Computed values

Task: estimate the DFT-LDA result for Ti3NbCu2 (P4/mmm).
Answer: density of states within about 0.2 eV of the Fermi level 1.387 states/eV per atom